Calculated properties

[DFT-r2SCAN] amorphous InGaZnO4 (cooled at 3 K/ps), O atom (bonded to 1 In, 1 Ga and 2 Zn; 3.71 Å from the defect) at interstitial H (charge -1; as H on metal; nearest metals Zn at 1.7 Å, In at 2.0 Å, Ga at 2.4 Å, Zn at 3.0 Å and Ga at 3.1 Å) (remark: such values missed their lab check; a learned potential made the glass; usually not the lowest form at this charge): ¹⁷O quadrupolar coupling constant C_Q = -4.01 MHz, asymmetry parameter η of the electric field gradient tensor = 0.84